{"compound": "clean monoclinic HfO2(001) surface", "system": "surface Hf atom (bonded to 6 O; 0.9 Å below the adsorbate-free surface's top heavy atom) beside reacted Si2H6 (split into H5Si2 (on Hf and O) and H (on Hf)), θ = 0.95 nm⁻²", "method": "r²SCAN on r²SCAN+rVV10 geometries", "remark": "the surface is metastable, as it has a lower form; other products may be lower", "atoms-in-molecules (AIM) charge on Hf in the ground state [e]": 2.63, "net Bader charge of the core-ionized hafnium atom, core-hole charge included [e]": 2.77}